Simulation summary

Formula & Case & Theory & Remark & Isotropic component of the ⁶⁹Ga hyperfine coupling tensor [MHz] & ⁶⁹Ga hyperfine tensor eigenvalue closest to zero [MHz] & Intermediate-magnitude ⁶⁹Ga A-tensor principal component [MHz] & ⁶⁹Ga HFC tensor principal value of greatest magnitude [MHz] \\
\hline
a-InGaO (In:Ga = 1:1) & Ga atom (neighbours O at 1.82, 1.85 and 1.91 Å; H at 1.60 Å; nearest metal In at 2.94 Å; 1.6 Å from the defect) at an O vacancy holding one H (charge 0; as H on metal; the missing O was bonded to 1 In and 2 Ga; nearest metals Ga at 2.0 Å, Ga at 2.3 Å, In at 2.4 Å, In at 2.7 Å and In at 3.5 Å) & HSE06 on r2SCAN geometries & not checked against measurements; a learned potential made the glass; this method's Ga and In couplings were 30 to 70% too small in two measured radicals; the isotropic part lacks core polarization; this form is never the stable one in HSE06 & 133 & 125 & 126 & 148 \\
non-crystalline InGaZnO$_{4}$ & Ga atom (neighbours O at 1.84, 1.85 and 1.89 Å; nearest metal Zn at 2.90 Å; 1.97 Å from the defect) with the most spin in its sphere at an O vacancy holding one H (charge 0; as H on metal; the missing O was bonded to 1 In, 1 Ga and 2 Zn; nearest metals Ga at 2.0 Å, Zn at 2.2 Å, In at 2.3 Å, Zn at 2.4 Å and In at 3.5 Å) & r2SCAN & not checked against measurements; a learned potential made the glass; it may ionize in a larger cell; this method's Ga and In couplings were 30 to 70% too small in two measured radicals; the isotropic part lacks core polarization; this form is never the stable one in HSE06 & 3247 & 3177 & 3178 & 3386 \\
amorphous In-Ga-Zn oxide (In:Ga:Zn = 3:1:1) & Ga atom (neighbours O at 1.86, 1.87, 1.88 and 1.89 Å; nearest metal Ga at 2.98 Å; 3.97 Å from the defect) at an O vacancy with one H 3.0 Å away (charge 0; as H on metal; the missing O was bonded to 2 In, 1 Ga and 1 Zn; the metals nearest to the vacant site are In at 2.0 Å, In at 2.1 Å, In at 2.5 Å, Zn at 2.6 Å and Ga at 3.2 Å) & r2SCAN & not checked against measurements; a learned potential made the glass; this method's Ga and In couplings were 30 to 70% too small in two measured radicals; the isotropic part lacks core polarization; this form is never the stable one in HSE06 & 47.5 & 44.1 & 44.4 & 54.0 \\
amorphous In-Ga-Zn oxide (In:Ga:Zn = 4:1:1) & Ga atom (neighbours O at 1.82 and 1.83 Å; H at 1.72 Å; nearest metal In at 3.02 Å; 1.72 Å from the defect) with the most spin in its sphere at an O vacancy holding one H (charge 0; as H on metal; the missing O was bonded to 3 In; nearest metals Ga at 2.0 Å, In at 2.3 Å, In at 2.3 Å, In at 2.6 Å and In at 3.7 Å) & r2SCAN & not checked against measurements; a learned potential made the glass; the structure isn't a minimum in HSE06; it may ionize in a larger cell; this method's Ga and In couplings were 30 to 70% too small in two measured radicals; the isotropic part lacks core polarization; this form is never the stable one in HSE06 & 2039 & 1964 & 1970 & 2183 \\